With r2SCAN meta-GGA, we obtain for Ag1 As3 O8 (C2/m) an elastic constant (C44) of 22.8 GPa, an elastic constant (C55) of 34.2 GPa, an elastic constant (C66) of 41.1 GPa, an elastic constant (C15) of -31.7 GPa, an elastic constant (C25) of -19.7 GPa and an elastic constant (C35) of -33.2 GPa.